| Formula | Space group | Case | Method | Result |
|---|---|---|---|---|
| Sn2SiGe2 | C2/m | (010) surface, 5.7 Å film | PBEsol | electron work function 4.3 eV |
| Nb2W5C7 | P-6m2 | B incorporated on the C sublattice (site 2 of 4), 14.3% B doping | r²SCAN | electronic density of states near the Fermi level (within about 0.4 eV) 0.399 states/eV per atom |